Al(N(CH3)2)(Me-amd) adsorbed on Al/Cu-terminated η2-CuAl(001) (axes b < c < a), Me-amd: N,N'-dimethylacetamidinate
functional: rev-vdW-DF2
shortest bond from adsorbate Al to surface Cu: 2.39 Å
shortest bond from adsorbate Al to surface Al: 2.87 Å
shortest bond from adsorbate N to surface Al: 1.99 Å
shortest bond from adsorbate C to surface Al: 2.08 Å
longest Al-N bond length within the adsorbate: 1.97 Å
longest C-N bond length within the adsorbate: 1.55 Å